{"formula": "monoclinic hafnium oxide", "sg": "P2_1/c", "case": "substitutional lanthanum impurity at the hafnium site complexed with a vacant oxygen site, on the O site with 3 Hf neighbours at a mean 2.08 Å, net spin 0 μB at charge -1 and 1 μB at charge -2", "xc": "HISS", "remark": "such values missed their lab check", "Franck–Condon energy EFC in final charge state -1, from the ground-state geometry of initial charge state -2 [eV]": 0.88, "Huang–Rhys factor in charge state -1, starting from the geometry of charge state -2": 22, "effective phonon energy ħΩ in charge state -1, along the -1/-2 configuration coordinate [meV]": 33, "Franck–Condon energy EFC in final charge state -2, from the ground-state geometry of initial charge state -1 [eV]": 0.79, "Huang–Rhys factor in charge state -2, starting from the geometry of charge state -1": 19, "effective phonon energy ħΩ in charge state -2, along the -1/-2 configuration coordinate [meV]": 32}